a learned potential, quasi-harmonic to first order, on a structure that the potential relaxed and DFT didn't gives Sc3Rh2Ga9 [Immm] a linear thermal expansion coefficient α$_{c}$ at 300 K calculated with a machine learning interatomic potential of 13.5 ppm/K. a learned potential, quasi-harmonic to first order, on a structure that the potential relaxed and DFT didn't predicts that Tb$_{2}$Rh$_{4}$Ga$_{3}$ [Cmce] has a linear thermal expansion coefficient α$_{c}$ at 300 K calculated with a machine learning interatomic potential of 3.8 ppm/K.